DFT results

We ran BLYP on monoclinic Al5InN6 (space group C2/m) (remark: doubtful) and found that its electron effective mass m* is 0.37 m_0. We ran PW91 on TiMn2Sn (space group Ama2) (remark: doubtful: it includes the strain energy of another functional's geometry) and found that its ΔEf is 0.0 eV/atom. We ran DFT (LDA) on the (0 1 0) facet of orthorhombic TiHf2CN2 (space group Imm2) (4.5-Å-thick slab) and found that its mean density of states in a window of roughly ±0.2 eV centred on EF is 0.398 states/eV per atom. We ran r²SCAN+D3(BJ) on I substituting for Te in trigonal Te (space group P3121) (11.1% I) (remark: doubtful: the cells may differ in a second way, such as a distortion that only some of them made, so their differences needn't come from the stated change) and found that its lattice parameter c is 5.865 angstrom, its average bond length at the dopant site (2 nearest neighbors) is 3.250 angstrom and its relative change in mean atomic volume is 1.658 %. When a neutral Bi vacancy in rhombohedral BiFeO3 (space group R3c) (30-atom cell) is calculated with DFT-r2SCAN, the total magnetization of the cell is 0.998 μB and the highest spin magnetic moment among all atomic sites is 3.950 μB. We ran r²SCAN+D3(BJ) on a 2D form of tetragonal vanadyl molybdate (space group P4/n) (2-layer stack) and found that its EA is 5.8 eV. When the (0 1 0) facet of orthorhombic In2Sc2YN5 (space group Imm2) (9.2-Å-thick slab) is calculated with DFT-r2SCAN, the surface energy σ is 1.1 J/m2. We ran vdW-DF2 on the point defect In_Si in tetragonal PbSiC2 (space group P-4m2) (1 out of 8) (remark: doubtful: it includes the strain energy of another functional's geometry) and found that its energy of substitution is 2.0 eV.